cadmium oxide (space group P6₃/m), (101̄0) slab, 19.7 Å film / r2SCAN / electron affinity (EA) 4.60 eV
Cs5AuBr4 (space group I4/mmm), (110) surface, 14.4 Å film / r2SCAN / electron affinity (EA) 1.51 eV
Tl2CO3 (space group C2/m), (001) surface, 12.8 Å film / HSE06 / electron affinity (EA) 2.20 eV
PtTl₂Cl₅Br (space group I4mm), (100) slab, 10.4 Å film / LDA / electron affinity (EA) 5.48 eV
ScLiI₄ (space group C2/m), ultrathin sheet, 4 layers / LDA / electron affinity (EA) 4.87 eV
Zn₂CdS₃ (space group Imm2), (100) slab, 7.7 Å film / r²SCAN+D4 / electron affinity (EA) 3.67 eV
SrTl2O2 (space group R-3m), sheet, 2 layers / HISS / electron affinity (EA) 2.81 eV
NaIO3 (space group Pnma), (100) surface, 6.4 Å film / HSEsol / electron affinity (EA) 2.80 eV